Calculated properties

According to RPBE//rev-vdW-DF2, the surface reaction C2H4(ads) + O(ads) → CH2CH(ads) + OH(ads) on Ru(10-15) has an activation energy relative to the separately adsorbed reactants of 1.67 eV.

According to transition-state theory on optB88-vdW//r2SCAN+rVV10, MoCl5 adsorbed on a full inhibitor layer of trichloro(propyl)silane (bound by Si(nPr)Cl3 → SiC3H7* + 3 Cl*; 2.0 per nm²) on clean (110) surface of molybdenum (lateral cell area: 1.54 nm²) (remark: not checked against measurements; the inhibitors move aside, over an unknown barrier; with estimated vibrations) has a kB T² d ln k_des/dT for molecular desorption at 400 °C of 1.71 eV, a decadic logarithm of the molecular desorption rate constant in s⁻¹ at 250 °C of 1.5, a decadic logarithm of the molecular desorption rate constant in s⁻¹ at 400 °C of 5.2 and a decadic logarithm of the molecular desorption rate constant in s⁻¹ at 550 °C of 7.5.

At the ωB97X-D3(BJ) level, gaseous SnMe3(NEt2)⁻ (doublet, anion of: (diethylamido)trimethyltin) (remark: the ion is at best metastable) shows a highest Hirshfeld spin population among the methyl ligands of 0.22 and a net Hirshfeld spin of the N(C2H5)2 fragment of 0.28.

According to RPBE//rev-vdW-DF2, the reaction IrCp(CO)2(g) + 23/2 N2O(g) → Ir(s) + 5 CO2(g) + 2 CO(g) + H2(g) + 23/2 N2(g) + 3/2 H2O(g) (remark: this method missed its lab check, putting depositions too far uphill) has an electronic reaction energy ΔEr of -26.85 eV, a Gibbs reaction energy at 200 °C, all gases at 1 bar each of -33.49 eV, a Gibbs reaction energy at 300 °C, all gases at 1 bar each of -34.71 eV and a Gibbs reaction energy at 400 °C, all gases at 1 bar each of -35.95 eV.